{"compound": "In-Ga-Zn oxide (amorphous, 2:1:2 metal atomic ratio)", "system": "O atom (bonded to 2 In, 1 Ga and 1 Zn; 3.87 Å from the defect) at an O vacancy holding one H (charge +1; as H on metal; the missing O was bonded to 3 In and 1 Ga; nearest metals Ga at 1.9 Å, In at 2.2 Å, In at 2.4 Å, In at 2.5 Å and Ga at 3.4 Å)", "method": "r²SCAN", "remark": "not checked against measurements; a learned potential made the glass; without the cell's charged background, about 0.2 eV higher per unit of positive charge; with the core hole its sign may differ", "initial-state O 1s core-level shift (CLS) from the mean O binding energy in the defect-free film [eV]": 0.60, "initial-state ΔBE(O 1s) vs. the same atom without the defect [eV]": 0.14}
{"compound": "gaseous LaCl2", "system": "name: lanthanum dichloride", "method": "PBE0-D3(BJ)//ωB97X-D3(BJ)", "vertical ionization energy [eV]": 6.06}
{"compound": "copper adatom on molybdenum (110)", "method": "r2SCAN+rVV10", "shortest interatomic distance to Mo at the top of the lowest hopping barrier [Å]": 2.48, "transition-state height above the clean surface's topmost atom, for the lowest-barrier hop [Å]": 2.01, "atoms-in-molecules (AIM) charge at the saddle point of the minimum-barrier hop [e]": -0.23, "abs(μ_spin) on the adatom (Hirshfeld, easiest-hop saddle) [μ_B]": 0.00}
{"compound": "a-Si3N4 with an areal density of 4.3 per nm² for NH2 and 4.3 per nm² for NH", "system": "Mo(CO)6 adsorbed on a full inhibitor layer of HCOOH (bound by HCOOH + NH2* → CHO2* + NH3; 4.3 per nm²), less one molecule per cell,, surface cell area 1.16 nm²", "method": "r2SCAN+rVV10", "remark": "not checked against measurements; one patch of a glass that a learned potential made; the slab has a lower form", "molecular adsorption energy (negative if bound) [eV]": -0.67}